First-principles data

| formula | space group | system | functional | result | observed |
|---|---|---|---|---|---|
| CaNi₂Ge₂ | No. 139 | - | r2SCAN meta-GGA | calculated E_gap 0.0 eV | - |
| AgBiSe₂ | No. 156 | - | r2SCAN+rVV10 | formation energy -0.3 eV/atom | AgBiSe2 (P-3m1): formation enthalpy = -94.1 kJ/mol (298 K, EMF) |
| Cs2PtI2Cl4 | I4/mmm | - | HSE06, on r2SCAN+rVV10's cells | HSE06 gap pressure coefficient ∂E_g/∂p -239.4 meV per GPa; dE_g/d(ln V) (HSE06) 3.92 eV | - |
| CsBa₂Fe₂F₁₁ | No. 139 | - | r2SCAN+U | maximum spin polarization of the current over all directions 0.0 %; maximum altermagnetic spin splitting 0.00 eV; average altermagnetic (AM) splitting of opposite-spin bands 0.000 eV | - |
| NiPt₃O₆ | No. 65 | - | r2SCAN+U | energy difference ΔE = E(AFM) − E(FM) with both states in the same structure -4.1 meV per magnetic atom; Δ(E_↑↓ − E_↑↑) per 1% increase in cell volume -0.02 meV per magnetic atom; ratio of magnetic moment magnitudes, parallel to antiparallel spin order 1.01; relative volume difference between parallel and antiparallel spin alignments (parallel minus antiparallel) 0.00 % | - |
| CsCaCl₃ | No. 63 | - | HSE06 hybrid DFT | calculated smallest direct band-gap energy E_g,dir 6.66 eV | - |
| Na₃Li₃Al₂P₄ | No. 25 | - | r2SCAN meta-GGA | V/N 18 Å3/atom | - |
| RbNiFeF₆ | No. 187 | - | r2SCAN meta-GGA | formation energy -2.6 eV/atom | - |
| FeAsO4 | P21/c | - | r2SCAN+U | formation energy -1.5 eV/atom | - |
| K₂NaAlP₂ | No. 72 | - | vdW-DF3-opt2 | V/N 25 Å3/atom | - |
| Mg3Pd | P63/mmc | - | r2SCAN meta-GGA | volumetric mass density 3.84 g/cm³; energy relative to competing phases 26 meV per atom; cohesive energy per atom 2.70 eV/atom; density of states at the Fermi level 0.46 per eV per atom | - |
| RbTlHg2Br6 | P21/m | no spin | r2SCAN+rVV10 | volumetric mass density 6.03 g/cm³; cohesive energy per atom 2.26 eV/atom | - |
| NaGeH₃ | No. 160 | - | r2SCAN meta-GGA | volumetric mass density 2.18 g/cm³; cohesive energy per atom 2.45 eV/atom | - |
| HgPt₂Se₃ | No. 166 | - | r2SCAN+rVV10 | formation energy -0.4 eV/atom | - |
| KCu₂NbS₄ | No. 40 | - | HSEsol | V/N 23 Å3/atom | - |
| arsenopyrite-type RhP₂ | - | - | r2SCAN meta-GGA | formation energy -0.7 eV/atom | - |